LDA gives a neutral native P interstitial in yttrium zirconium phosphide YZrP2 [R-3m] (simulation box of 28 atoms) a density of states within about 0.4 eV of the Fermi level of 0.371 states/eV per atom.

HSE06 gives intermetallic SrAgAl3Ga3 [P4mm] a density of states within about 0.4 eV of the Fermi level of 0.246 states/eV per atom and an energy of mixing from SrAgAl6 and SrAgGa6 in the P4/mmm structure of -18.41 meV/atom.

HSE06 gives a neutral Rh antisite on the La site in intermetallic La2Rh3Au [R-3m] (simulation box of 24 atoms) a density of states within about 0.4 eV of the Fermi level of 0.511 states/eV per atom.

vdW-DF-cx gives a Ni atom occupying an Al lattice site in intermetallic RuPdGaAl [F-43m] (doped with 25% nickel) a density of states within about 0.4 eV of the Fermi level of 0.570 states/eV per atom.

SOGGA11 gives Mo3VSe7Te [Cm] a density of states within about 0.4 eV of the Fermi level of 0.433 states/eV per atom.

r²SCAN predicts that an Au atom occupying a Sn lattice site in A15 V3Sn (1 in every 8 substituted) has a density of states within about 0.4 eV of the Fermi level of 1.213 states/eV per atom.

r²SCAN predicts that a neutral vacant Ca site in calcium indium oxide CaIn5O8 [F-43m] (simulation box of 56 atoms) has a density of states within about 0.4 eV of the Fermi level of 0.040 states/eV per atom.

rMS-RPBEl gives Au3Cu3Ga [P63/m] a density of states within about 0.4 eV of the Fermi level of 0.290 states/eV per atom.

OFR2 gives the yttrium sulfide Y5S7 [C2/m] a density of states within about 0.4 eV of the Fermi level of 0.172 states/eV per atom.

HSEsol predicts that a neutral Al vacancy (next to 6 Al, 6 Ni and 2 Pt) in PtNi3Al4 [I4/mmm] (32-atom cell) has a density of states within about 0.4 eV of the Fermi level of 0.314 states/eV per atom.

HSE06 predicts that a Pb atom occupying a Ta lattice site in intermetallic TaMo6 [R-3] (1 in every 5 substituted) has a density of states within about 0.4 eV of the Fermi level of 0.441 states/eV per atom.

HSE06 predicts that a S atom occupying an O lattice site in Hf2Zr2C3O [R-3m] (1 in every 4 substituted) has a density of states within about 0.4 eV of the Fermi level of 0.257 states/eV per atom.

r²SCAN predicts that a Ni atom occupying a Zn lattice site in intermetallic CrPd6Zn [Pmmm] (1 in every 4 substituted) has a density of states within about 0.4 eV of the Fermi level of 0.958 states/eV per atom, a spin polarisation near the Fermi level of -8.67 %, a net spin moment of the cell of 2.889 μB and a largest spin moment on one atom of 3.449 μB.

MGGAC predicts that intermetallic Zr5TaRu8Ga2 [P2/m] has a density of states within about 0.4 eV of the Fermi level of 0.268 states/eV per atom.

r²SCAN+D3(BJ)-ATM gives a Ge atom occupying an In lattice site (14-fold site) in intermetallic Y5AgIn4 [P4/mmm] (1 in every 16 substituted) a density of states within about 0.4 eV of the Fermi level of 0.613 states/eV per atom.

optB88-vdW predicts that an Y atom occupying a Sc lattice site (site 1 of 3) in Sc5SiS5 [C2/m] (1 in every 20 substituted) has a density of states within about 0.4 eV of the Fermi level of 0.234 states/eV per atom.